Simulation summary

Task: estimate the transition-state theory on rev-vdW-DF2//r2SCAN+rVV10 result for the reaction O-H* + MoF6 → O-MoF5* + HF at a full inhibitor layer of trimethoxy(propyl)silane (bound by Si(nPr)(OMe)3 + H* → SiC5H13O2* + CH4O; 2.8 per nm²), less one molecule per cell, on amorphous SiO$_{2}$ with 4.1×10¹⁴ OH/cm² (1.45 nm² periodic slab, gas held at 10 Pa) (remark: not checked against measurements; one patch of a glass that a learned potential made; the slab has a lower form; with estimated vibrations).
Answer: log10 of net reaction events per site per second at 250 °C, disregarding competing reactions -7.0, log10 of net reaction events per site per second at 400 °C, disregarding competing reactions -5.5 and log10 of net reaction events per site per second at 550 °C, disregarding competing reactions -4.6

Task: estimate the transition-state theory on r2SCAN+rVV10 result for the reaction Hf(OiPr)4 → C12H27HfO4* + H* (by C-H scission; Hf(OiPr)4 = tetraisopropoxohafnium) at a full inhibitor layer of butanethiol (bound by BuSH → C4H9S* + ½ H2; 5.7 per nm²), less one molecule per cell, on bare Ru(0001) slab (1.57 nm² periodic slab, gas held at 10 Pa) (remark: not checked against measurements; an unconfirmed saddle; assumes that the H is carried off; with estimated vibrations).
Answer: log10 of net reaction events per site per second at 150 °C, disregarding competing reactions -4.7, log10 of net reaction events per site per second at 250 °C, disregarding competing reactions -4.7 and log10 of net reaction events per site per second at 350 °C, disregarding competing reactions -4.7

Q: What does transition-state theory on HSE06-D3(BJ)//r2SCAN+rVV10 give for the reaction N-H* + MoCl5 → N-MoCl4* + HCl on amorphous Si$_{3}$N$_{4}$ with 4.3 × 10¹⁴ F/cm² and 4.3 × 10¹⁴ NH/cm² (1.16 nm² periodic slab, gas held at 10 Pa) (remark: r2SCAN+rVV10 missed its lab check on sticking probabilities; its edge-sharing tetrahedra may be unusually reactive; one patch of a glass that a learned potential made; the slab has a lower form)?
A: The log10 of net reaction events per site per second at 150 °C, disregarding competing reactions is 2.9, the log10 of net reaction events per site per second at 250 °C, disregarding competing reactions is 2.3, the log10 of net reaction events per site per second at 350 °C, disregarding competing reactions is 1.8 and the log10 of net reaction events per site per second at 450 °C, disregarding competing reactions is 1.5.

Task: estimate the transition-state theory on r2SCAN+rVV10 result for the reaction Mo(CO)6 → Mo(CO)5* + CO at a full inhibitor layer of butanoic acid (bound by nPrCOOH + OH* → C4H7O2* + H2O; 4.5 per nm²), less one molecule per cell, on amorphous Al$_{2}$O$_{3}$ with 7.2×10¹⁴ OH/cm² (1.11 nm² periodic slab, gas held at 10 Pa) (remark: not checked against measurements; an unconfirmed saddle; one patch of a glass that a learned potential made; the reference layer relaxed to a lower form; the slab has a lower form; with estimated vibrations).
Answer: log10 of net reaction events per site per second at 150 °C, disregarding competing reactions -14.7, log10 of net reaction events per site per second at 250 °C, disregarding competing reactions -12.1 and log10 of net reaction events per site per second at 350 °C, disregarding competing reactions -10.4

Q: What does transition-state theory on r2SCAN+rVV10 give for the reaction MoO2Cl2 → MoCl* + O* + O* + Cl* (in which further bonds part too) on bare W(110) slab (1.13 nm² periodic slab, gas held at 10 Pa) (remark: this method missed its lab check on sticking probabilities; a higher saddle may lie on the way; a lower path may exist; other bonds change too; the adsorbed molecule has a nearly broken bond; with estimated vibrations)?
A: The log10 of net reaction events per site per second at 150 °C, disregarding competing reactions is 4.3, the log10 of net reaction events per site per second at 250 °C, disregarding competing reactions is 4.2, the log10 of net reaction events per site per second at 350 °C, disregarding competing reactions is 4.2 and the log10 of net reaction events per site per second at 450 °C, disregarding competing reactions is 4.1.

Task: estimate the transition-state theory on HSE06-D3(BJ)//r2SCAN+rVV10 result for the reaction OH* + Hhfac → hfac* + H2O (Hhfac = hexafluoroacetylacetone (enol)) on amorphous HfO$_{2}$ with 6.7×10¹⁴ OH/cm² (1.19 nm² periodic slab, gas held at 10 Pa) (remark: r2SCAN+rVV10 missed its lab check on sticking probabilities; one patch of a glass that a learned potential made; other bonds change too; with estimated vibrations).
Answer: log10 of net reaction events per site per second at 150 °C, disregarding competing reactions 4.2, log10 of net reaction events per site per second at 250 °C, disregarding competing reactions 4.0, log10 of net reaction events per site per second at 350 °C, disregarding competing reactions 2.7 and log10 of net reaction events per site per second at 450 °C, disregarding competing reactions 2.4